Calculated properties

| Formula | Space group | Case | Functional | Remark | Result |
|---|---|---|---|---|---|
| amorphous In-Ga-O with In:Ga = 1:2 | - | O atom (bonded to 1 In and 2 Ga at 1.79 to 2.12 Å), non-defective cell, melt-quench realization 7 | LAK on r²SCAN geometries | such values missed their lab check; a learned potential made the glass | electric quadrupole coupling constant C_Q of the O-17 nucleus 4.58 MHz |
| parallel-aligned GaS homobilayer with AbbA-BccB stacking order | - | out-of-plane pressure of 1 GPa, stacking labeled bottom to top, anions in uppercase | rev-vdW-DF2 with spin-orbit coupling | not checked against measurements | E_VBM − E_vac (top-side vacuum, k at 0.17 of Γ→K) -6.072 eV; proportion of the valence-band-edge state localised in layer 1 from the bottom 49 %; proportion of the valence-band-edge state localised in layer 2 from the bottom 51 %; E_CBM(Γ) − E_vac (top side) -4.097 eV; layer 1 character of the conduction-band minimum (bottom layer = 1) 51 %; layer 2 character of the conduction-band minimum (bottom layer = 1) 49 % |
| amorphous In-Ga-Zn-O (In:Ga:Zn = 10:1:1) | - | O atom (bonded to 1 In and 3 Zn; 3.29 Å from the defect) at an O vacancy holding one H (charge -1; as H on metal; the missing O was bonded to 3 In and 1 Zn; nearest metals In at 2.1 Å, In at 2.1 Å, Zn at 2.2 Å, In at 2.6 Å and Zn at 3.7 Å) | LAK on r²SCAN geometries | such values missed their lab check; a learned potential made the glass; it may ionize in a larger cell; metals trap two of the electrons, and in HSE06 such forms are almost never as stable as charge +1; the sign means little, as η is near 1 | electric quadrupole coupling constant C_Q of the O-17 nucleus -1.80 MHz |
| wurtzite GaN with Li on 16.7% of the cation sites and Nb on 16.7% of the cation sites | - | stress-free, one quasi-random Ga32Li8Nb8N48 cell, lowest unconstrained path found for polarization reversal in 48 formula units | r²SCAN+rVV10 | not checked against measurements | polarization switching barrier 64.8 meV per formula unit |
| IrO2 (iridium oxide) | P42/mnm, tetragonal | Si hopping between interstitial positions | r²SCAN | not checked against measurements | migration energy along [001] 1.03 eV; migration energy for three-dimensional diffusion 1.45 eV; formation energy of the highest transition state for Si migration, referenced to bulk Si 1.36 eV |
| subsurface N interstitial at the Sc-terminated ScSi(010) surface | - | axes c < a < b, 1.7 N atoms/nm², most stable site within 2.15 Å below the surface | rev-vdW-DF2 | - | smallest of the three nitrogen vibration frequencies in the rigid-lattice approximation 319 cm-1; middle of three vibrational eigenfrequencies with only the N atom free to move 530 cm-1; highest of three vibrational eigenfrequencies with only the N atom free to move 676 cm-1 |
| Cu3Al | Pmmn, orthorhombic | freestanding nanowire (growth direction [100], diameter 0.47 nm), with a the shorter of a and b, 6 atoms per period, composition Al2Cu4 | r²SCAN | this method missed its lab check on elements' work functions | WF 3.99 eV |
| clean (10-10)-oriented InN surface | - | neutral Sn atom on In's site, lateral cell area of 1.61 nm² | HSE06-D3(BJ)//r²SCAN+rVV10 | r2SCAN+rVV10 missed its lab check; its electronic state is in doubt | E(top layer) − E(layer 6) 0.04 eV; segregation energy from the sixth atomic layer to the second atomic layer, negative if favourable -0.46 eV; segregation energy, 6th atomic layer → 3rd atomic layer (negative = favourable) 0.12 eV; ΔE(6→4), negative when favorable -0.12 eV |
| subsurface B interstitial at the Al-terminated NiAl(100) surface | - | 1.5 B atoms/nm², lowest-energy site 2.15–4.3 Å below the surface | r²SCAN+rVV10 on rescaled rev-vdW-DF2 geometries | the same calculation in rev-vdW-DF2 missed its lab check on pure metals; run without spin, though it may be magnetic | energy relative to adsorbed B 2.92 eV |
| rutile (titanium dioxide) | - | Ru_Ti, charge +2, spin 1, about C2 symmetry, nucleus: Ti with 6 O at 1.89 to 2.13 Å, 3.66 Å from the atom with the most spin, mean of 2 alike | HSE | hardly checked against measurements for such a metal | isotropic part of the ⁴⁷Ti hyperfine tensor -1.24 MHz; axial component of the ⁴⁷Ti hyperfine tensor, (A∥ − a_iso)/2 -0.24 MHz |
| HfZrO4 (HZO) | Pc, monoclinic | Ti_Hf–Sr_Hf, polar orthorhombic phase, Hf and Zr in alternate (001) planes, charge -1, spin 1/2, about C1 symmetry, nucleus: Ti with 6 O at 1.77 to 2.22 Å, part of the defect, 3.87 Å from the atom with the most spin | PBEsol on HSE06 geometries | transition-metal guests' couplings missed their lab check; this charge is never the stable one | isotropic part of the ⁴⁷Ti hyperfine tensor 0.02 MHz; axial component of the ⁴⁷Ti hyperfine tensor, (A∥ − a_iso)/2 -0.04 MHz |
| an O vacancy holding one H in amorphous In-Ga-Sn-Zn oxide (In:Ga:Sn:Zn = 2:1:1:2) | - | mean over sites | HSE | a learned potential made the glass; not checked against measurements | reaction energy per H atom for vacancy filling by H2 gas (negative if favourable), vacancy charge 0 empty and +1 filled, EF at the conduction band minimum -0.45 eV; reaction energy per H atom for vacancy filling by H2 gas (negative if favourable), vacancy charge +2 empty and +1 filled, EF at the conduction band minimum -0.12 eV |
| CoSi2 (cobalt disilicide) | Fm-3m, cubic | Zr on Si's site near Si on Co's site | RPBE | not checked against measurements | formation energy relative to that of off-center Zr on Co's site -0.35 eV |
| polar o-ZrO2 co-doped with cation-site Al (3.12%) and anion-site H (1.56%) | - | unstressed, one Zr31AlO63H SQS, uniform polarization inversion, SA-type oxygen displacement across the cation planes, Pbcm structure on the path | r²SCAN+rVV10 | this method missed its lab check; real films switch at far lower fields | forward-switching intrinsic Ec, from the steepest gradient of the energy–polarization path 13.6 MV/cm; backward intrinsic coercive field (maximum-slope estimate from the switching path) 12.0 MV/cm |
| C at a subsurface interstitial site of the Ni/Si-terminated NiSi(010) surface | - | cell axes with b < a < c, 1.7 C/nm², most stable site 2.15–4.3 Å below the surface | RPBE on rescaled rev-vdW-DF2 geometries | the same calculation in rev-vdW-DF2 missed its lab check on pure metals; metastable, as a structure with a displaced host atom lies lower | ΔE_abs of C vs. gas-phase CH4 − 2 H2 (negative = exothermic) 4.04 eV; energy relative to adsorbed C 1.96 eV |
| AlN (aluminum nitride) | P63mc, hexagonal | ordered substitutional alloy with B occupying 1/6 of the Al sites, B4 parent lattice, cell formula Al5BN6, cell symmetry P31m, total charge 0 | r²SCAN | good to about 1 Å³ | solute-induced change in volume ΔV per atom of boron, referenced to the pure matrix -10.0 Å³ |
| the aqueous cleavage of the Al-O bond of [Al(OH)3-OSi(OH)3]⁻ (a cluster model of a silicate of Al) by OH⁻ | - | 3 further explicit waters, etchant at 1 mol/L, hydrolysis | ωB97M-V/SMD//B3LYP-D4 | this method missed its lab check; continuum solvation is poor at so high a charge; includes the metal's uptake of water; the metal may hold too few waters; forms with a further bridge, which can be much lower, were left out | Gibbs energy ΔG of the post-reactive complex relative to the reactants at infinite separation (25 °C) 9.2 kJ/mol |
| near-interfacial O_i defect in an a-Al2O3/a-In3GaZn2O8 stack | - | 3.6 Å into the amorphous Al2O3 from interface 1, bonded to 1 Al + 1 In + 1 O at charge +1, bonded to 3 Al at charge -2 | HSE | one site in one model; not converged with the cell's size; its depth differs with its charge; this method missed its lab check | effective U for charge state 0 1.09 eV |
| one Sn atom on suspended single-layer 1H-WS2 with a vacancy cluster of one W plus its six nearest-neighbour S atoms | - | - | HSE06+rVV10 on r²SCAN+rVV10 geometries | the same calculation in r2SCAN+rVV10 missed its lab check; the empty opening is metastable | E_ads at the most favorable site, referenced to the isolated atom, positive for binding 8.09 eV; energy relative to an adatom on the pristine sheet at its deepest site -7.10 eV |
| Si2H6* dissociation into SiH3SiH2* and H* on Si-terminated TaSi2(10-12) with 9.2 preadsorbed Cl atoms per nm² | - | lateral cell area: 1.53 nm² | r²SCAN+rVV10//rev-vdW-DF2 | the same calculation in rev-vdW-DF2 missed its lab check on clean surfaces' barriers; the surface itself rearranges; the layer rearranges into a higher form than its reference, and a lower one may exist; the layer has a lower arrangement that the search missed; counts from the reactant's rearranged layer; the top may be too high, as its layer is in a higher form than the reactant's; may include a further rebuilding of the surface; the layer is metastable; no saddle was found on the path | maximum energy along the proposed path relative to the separately adsorbed products 0.85 eV |
| oxygen vacancy (V_O) close to the interface between amorphous Al2O3 and amorphous SiO2 | - | 0.9 Å into the amorphous SiO2 from interface 1, total charge 0, reaction: Si-Si + HF → Si-F + H-Si | r²SCAN + harmonic transition-state theory | one path at one site in one model; only H's modes are counted; no tunnelling; not checked against measurements | hydrogen/deuterium rate ratio of the forward reaction at 125 °C 3.8; hydrogen/deuterium rate ratio of the forward reaction at 400 °C 2.4; KIE (kH/kD) of the reverse reaction at 125 °C 2.6; KIE (kH/kD) of the reverse reaction at 400 °C 1.9 |
| monoclinic hafnium oxide | P21/c, monoclinic | O_i–Ti_Hf, charge +1, C1 symmetry, local vibrational mode: the only one, mainly a stretch of O-O | PBEsol at r²SCAN's lattice | its lab check passed, but had no case like this | harmonic wavenumber ν̃ 952 cm-1 |
| [Mg(C4H5O6)(H2O)5]⁺ cation in water | - | octahedral, singlet, ligand bound by 1 carboxyl O, protonated at alcohol O ×2 and carboxyl O; ligand, in any protonation state: L-tartrate | B3LYP-D4/C-PCM with no outer waters | - | highest vibrational wavenumber in the harmonic approximation 3843 cm-1 |
| Ni(acac)2* + O* → Ni(acac)* + CH3C(O)2CHC(CH3)O* on Ni(111) | - | acac: acetylacetonate | harmonic transition-state theory on RPBE//rev-vdW-DF2 | - | log10 k_fwd (s⁻¹ per site, unit coverages) at 200 °C -0.1; log10 k_fwd (s⁻¹ per site, unit coverages) at 300 °C 2.4; log10 k_fwd (s⁻¹ per site, unit coverages) at 400 °C 4.2; log10 of the site-normalized backward rate constant in s⁻¹ at unit coverages, 300 °C 1.9 |
| interstitial H in amorphous In-Si-O with an In/Si atomic ratio of 5/1 | - | number of atoms: 155, sample index: 5, Fermi level: CBM, reference: ½H2 | r²SCAN | a learned potential made the glass; the activation energy is too high, to judge by measurements on In-Ga-Zn oxides | formation plus migration energy for long-range diffusion, from the lowest-energy site, charge state +1 -0.11 eV |
| surface-bound SiF on the mixed Si/Ti-terminated (0001) plane of Ti5Si3 | - | lateral cell area: 1.44 nm² | rev-vdW-DF2 | the program warned about an electronic state | work function at an adsorbate density of 0.7 nm⁻² 4.89 eV; average net Bader charge on each adsorbate at 0.7 nm^-2 -0.70 e; work function at an adsorbate density of 4.2 nm⁻² 5.72 eV; work function at an adsorbate density of 5.6 nm⁻² 5.93 eV; work function at an adsorbate density of 6.3 nm⁻² 5.84 eV; work function at an adsorbate density of 8.3 nm⁻² 6.18 eV |
| amorphous Ga-Zn-O with Ga:Zn = 5:1 | - | Ga atom (bonded to 6 O; to 5 O without the defect; 3.95 Å from the defect) at interstitial H (charge -1; as a hydroxyl; nearest metals Ga at 2.5 Å, Ga at 2.5 Å, Ga at 2.5 Å, Zn at 2.6 Å and Ga at 3.2 Å) | r²SCAN | not checked against measurements; a learned potential made the glass; metals trap two of the electrons; without the cell's charged background, about 0.2 eV higher per unit of positive charge; with the core hole its sign may differ | Ga 1s binding energy shift in the initial-state approximation, relative to the Ga mean in the pristine film -0.15 eV; initial-state ΔBE(Ga 1s) vs. the same atom without the defect -0.08 eV |
| CO adsorbed on Si-terminated Mo3Si(110) precovered with 3.0 CO per nm² | - | lateral cell area: 1.35 nm² | rev-vdW-DF2 | - | sum of net atomic Bader charges over the adsorbate -0.31 e; adsorption-induced work function change 0.10 eV; highest-frequency harmonic mode of the adsorbate 1957 cm-1 |
| gas-phase protolysis Hf(N(CH3)2)4 + HI → Hf(N(CH3)2)3I + HN(CH3)2 | - | - | PW6B95-D3(BJ)//ωB97X-D3(BJ) | the same calculation in ωB97M-V missed its lab check on transition metals' reaction enthalpies | H(products) − H(reactants) at 298 K -116.0 kJ/mol |
| hydroxylated wurtzite ZnO(10-10) slab with surface densities of 3.0 terminal OH, 3.0 bridging OH and 3.0 H2O per nm² | - | Sn atom (in C6H18N3Sn; bonded to 3 N, and to 2 O of the surface) of the adsorbed product of the step O-H* + Sn(NMe2)4 → O-Sn(NMe2)3* + HNMe2, θ = 0.75 nm⁻² | HSE06 ΔSCF on r²SCAN+rVV10 geometries | not checked against measurements; the product may have lower forms | Sn 3d5/2 core-level shift vs. Sn bonded to 4 N in gas-phase tetrakis(dimethylamido)tin -0.37 eV |
| gaseous BMe(OEt) | - | name: ethoxo(methyl)boron | binary-encounter-Bethe (BEB) theory on G0W0 levels//ωB97X-D3(BJ) | not checked against measurements | Maxwellian electron-impact ionization rate coefficient at Te = 2 eV 4.3e-16 m³/s; Maxwellian electron-impact ionization rate coefficient at Te = 3 eV 2.8e-15 m³/s; Maxwellian electron-impact ionization rate coefficient at Te = 5 eV 1.6e-14 m³/s; Maxwellian electron-impact ionization rate coefficient at Te = 10 eV 8.5e-14 m³/s |
| thermal atomic layer deposition of Co on Co(0001) from CoCl2 and SiH4, with CoCl2 dosed first | - | doses: 10 Pa for 2 s then 100 Pa for 10 s, with 5 s purges | a mean-field microkinetic model on RPBE//rev-vdW-DF2 (worse than guessing on published processes) | this model missed its lab check; growth may be false or begin too cold, as the functionals may put it too far downhill; some by-products' volatility is assumed; near this end, the cycles swing, perhaps falsely, and their mean is taken | onset temperature of the ALD window in a scan from 50 to 400 °C 75 °C |